Computed values

Mo1 Se8 Sn3 [P-3m1, No. 164] by rVV10 → formation energy -0.26 eV per atom
Co1 Fe1 [Cmmm, No. 65], +0.5% uniaxial strain along [001] by MEAM (force field) → energy relative to the unstrained cell 0.200 meV/atom, uniaxial stress, positive in tension 1.125 GPa
ZrPtS4 [P2/m] by PBE+D3(BJ) → bulk modulus 42 GPa
GeSi2C2 [R3m], +0.8% biaxial strain in the (0001) plane by GFN1-xTB (tight binding) → density of states within about 0.2 eV of the Fermi level 0.128 states/eV per atom
HfO2 [P42/nmc] by DFT (PBE) → lowest optical phonon at the zone centre (negative if imaginary) -42.98 cm⁻¹
Al2 In1 N4 Y1 [C2/m, No. 12] by DFT (PBEsol) (remark: doubtful) → hole mass (harmonic mean over directions) 1.004 m_e
ordered GaSe0.5S0.5, ultrathin sheet by DFT-LDA → lattice constant a 3.616 Å, mean distance to the nearest neighbour 2.369 Å, height between the outermost atoms 4.644 Å, shortest distance from Ga to its first shell of neighbours 2.332 Å, longest distance from Ga to its first shell of neighbours 2.410 Å
AgSe [F-43m] by DFT (PBEsol) → volume 24.9 Å³ per atom